First-principles data

According to r²SCAN+rVV10, the band of the Si-O stretch of O bonded to Hf and Si (mixed with the Hf-O stretch of O bonded to Hf and Si; one mode per cell) at the reacting site after the step O-H* + Hf(MeCp)2Me(OMe) → O-Hf(MeCp)Me(OMe)* + MeCpH on alpha-cristobalite SiO2 (101) surface carrying 4.9 × 10¹⁴ single silanols/cm² (1.6 nm² surface cell) (remark: such values missed their lab check in r2SCAN+rVV10; the product may have lower forms) has a harmonic wavenumber of 1067 cm-1 and a harmonic wavenumber with D in place of H of 1065 cm-1.